DFT results

formula; case; theory; remark; result
surface obtained by adsorbing 3.4 HBr per nm² on the bare (101) face of anatase TiO2; reaction HBr(g) → HBr(surface, split or whole), cell area 1.16 nm²; rev-vdW-DF2//r2SCAN+rVV10; not checked against measurements; "mean ΔE_rxn from zero up to this coverage -1.08 eV; mean reaction energy between 2.6 nm⁻² and this coverage -1.13 eV"
initially bare Ru(0001), after adsorbing 11.9 O per nm²; reaction 1/2 O2(g) → O(surface), 0.76 nm² cell; RPBE//r2SCAN+rVV10; r2SCAN+rVV10 missed its lab check; "mean ΔE_rxn from zero up to this coverage -2.04 eV; mean reaction energy between 7.9 nm⁻² and this coverage -1.55 eV"
initially clean Al(110) after adsorption of 17.8 N atoms per nm²; reaction 1/2 N2(g) → N(surface), cell area 0.90 nm²; r2SCAN+rVV10; "this method missed its lab check; a rebuilt layer, which a real surface needn't reach"; "mean ΔE_rxn from zero up to this coverage -2.43 eV; mean reaction energy between 13.3 nm⁻² and this coverage -2.66 eV"
initially bare β-Si3N4(10-10) surface at an adsorbed Cl coverage of 4.5 nm⁻²; reaction Cl(g) → Cl(surface), cell area 1.32 nm²; r2SCAN+rVV10; "not checked against measurements; a rebuilt layer, which a real surface needn't reach"; mean ΔE_rxn from zero up to this coverage -3.94 eV